DFT results

α-alumina, yttrium-for-aluminum substitution, charge +1, spin 1/2, about C1 symmetry, nucleus: Al with 6 O at 1.84 to 1.98 Å, 1.88 Å from the atom with the most spin | HSE | aluminum-27 nuclear quadrupole coupling eQV_zz/h: -1.78 MHz | asymmetry of the EFG tensor: 0.38 | Voronoi atomic spin population ρ: -0.007 electrons | atomic s spin population ρ_s (PAW sphere): -0.002 electrons | local p-channel spin population (PAW-sphere projection): -0.004 electrons | N_d↑ − N_d↓ in the atom's PAW sphere: -0.001 electrons
wurtzite aluminum nitride, interstitial carbon, charge +3, spin 1/2, about C3v symmetry, nucleus: Al with 4 N at 1.81 to 1.94 Å and 1 C at 2.24 Å, 2.24 Å from the atom with the most spin, mean of 3 alike | PBEsol on HSE06 geometries (remark: this charge is never the stable one; a lower, rearranged state exists; the sign means little, as η is near 1) | aluminum-27 nuclear quadrupole coupling eQV_zz/h: -13.7 MHz